Simulation summary

surface reaction MoOCl3(ads) + Si(ads) → MoOCl2(ads) + SiCl(ads) on Mo(110) bearing 10.7 preadsorbed Si per nm², surface cell area 1.12 nm²; optB88-vdW//rev-vdW-DF2 (remark: the same calculation in rev-vdW-DF2 missed its lab check on clean surfaces' barriers; the surface itself rearranges; an adsorbed state may be short-lived); energy barrier measured from the isolated adsorbed reactants 0.25 eV